Computed values

| formula | space group | case | method | remark | result | experiment |
|---|---|---|---|---|---|---|
| CsMnFeCl6 | P312 | - | HSE06 | not the ground state | total magnetic moment per atom 1.11 μB/atom | - |
| tetragonal Rb3NbO4 | I-42m | - | BEEF-vdW | - | m_e* 0.61 m₀ | - |
| TiNbSb | I4/mmm | - | r2SCAN+rVV10 | doubtful: it includes the strain energy of another functional's geometry | relative energy vs. the I4mm polymorph -65.48 meV/atom | - |
| LiNbO3-type magnesium titanate | R3c | +2% (0001) biaxial strain, out-of-plane dimension fixed | HSE06 | - | calculated band gap 5.14 eV | unstrained MgTiO3 (R-3): band gap = 3.7 eV (298 K) |